r²SCAN gives tetragonal Zn2Be3Ir4 (space group I4/mmm) a ΔHf of -0.43 eV per atom.

r²SCAN predicts that monoclinic Al2Ga2MgO7 (space group P21/m) has a volume of 10.1 A^3/atom.

r²SCAN gives W5Os2Ir5 (space group P2/m) a volume of 14.7 A^3/atom.

Experiment gives BaO (rocksalt, Fm-3m) a band gap of 4.0 eV. HSE predicts that tetragonal BaO (barium oxide) (space group P4/nmm) has a calculated Eg of 4.85 eV.

r²SCAN+rVV10 predicts that Na3CaBiO5 (space group C2/m) has a calculated density of 5.16 g/cm3, a formation energy with respect to competing phases of 7 meV/atom and a cohesive energy of 4.16 eV per atom.

a learned potential, on a structure that the potential relaxed and DFT didn't predicts that hexagonal Mo3Al2N6 (space group P63/mcm) has a volume of the MLFF-optimized structure without DFT optimization of 9.55 A^3/atom, a formation energy from a machine-learning potential on its own relaxed structure without DFT relaxation of -0.859 eV per atom and a MLP-predicted formation energy with respect to competing phases for a structure relaxed by the MLP only, without DFT of 6 meV/atom.

HSE gives natroxalate (sodium oxalate) a calculated Eg of 5.13 eV.

r²SCAN predicts that interstitial H in SrSc7In8Te16 (space group C2/m) has a H–host binding energy for a single guest atom of -1.03 eV, a lattice volume expansion due to a single hydrogen interstitial of 20.3 Å³ and a change in the cell's net magnetic moment due to a single hydrogen interstitial of 0.00 Bohr magnetons.

HSE predicts that orthorhombic Al4GaAs5 (space group Cmc21) has a calculated min. direct gap of 2.31 eV and a calculated band gap with SOC of 2.17 eV.

HSE06+D3 gives monoclinic InKS2 (space group C2/c) a calculated min. direct gap of 3.32 eV, a calculated band gap with SOC of 3.30 eV, a calculated density of 3.39 g/cm3 and a formation energy with respect to competing phases of 5 meV/atom.

r²SCAN gives hexagonal Y3O (space group P6322) a bulk modulus of 69 GPa.

r²SCAN gives trigonal Zr2AsN2 (space group P-3m1) a magnetic moment of 0.00 μ_B/atom.

r²SCAN+rVV10 gives CsYTi2O6 (space group P4/mmm) a G of 50 GPa and a Young's modulus (Y) of 125 GPa.

Experimentally, HfO2 (phase not stated) has a density of 10.2 g/cm³ and a cohesive energy of 7.98 eV per atom (atomization enthalpy at 298 K, from measured heats, thermochemical cycle). r²SCAN predicts that tetragonal HfO2 (hafnia) (space group P42/nmc) has a calculated density of 10.50 g/cm3, a formation energy with respect to competing phases of 48 meV/atom and a cohesive energy of 7.77 eV per atom.

r²SCAN+U predicts that the (110) surface plane of orthorhombic GaVO4 (gallium vanadate) (space group Cmcm) (on: cation) (remark: with the NH3 split) has an E_ads(NH3) on a metal or metalloid ion of -2.19 eV.

r²SCAN predicts that the (111) surface of LaAcCoAlO6 (space group P21/m) (no spin) has a surface energy per unit area of 1.81 J/m².